Task: estimate the PET-OMat-S (machine-learned potential) result for rock-salt columbium carbide (strained +3.6% in shear between [110] and [001]).
Answer: E$_{strained}$ − E$_{unstrained}$ 5.225 meV/atom and shear stress component 4.298 GPa

Task: estimate the MACE-MPA-0+D3(BJ) (machine-learned potential) result for HgCd$_{5}$Se$_{4}$Te$_{2}$ in No. 156 (under uniaxial strain of +4.5% in the [11$\bar{2}$0] direction).
Answer: E$_{strained}$ − E$_{unstrained}$ 5.906 meV/atom and σ$_{uniaxial}$ (tensile > 0) 1.324 GPa

Task: estimate the r2SCAN result for MnIr2 in Cmmm (+3.6% uniaxial strain along [010]) (remark: doubtful: two programs disagree under PBEsol).
Answer: E$_{strained}$ − E$_{unstrained}$ 16.07 meV/atom and σ$_{uniaxial}$ (tensile > 0) 10.15 GPa

Task: estimate the r2SCAN result for Ba3SrNb2O9 in P-3m1 (-1.2% biaxial strain in the (0001) plane).
Answer: E$_{strained}$ − E$_{unstrained}$ 2.876 meV/atom and avg. in-plane stress (+ = tension) -2.453 GPa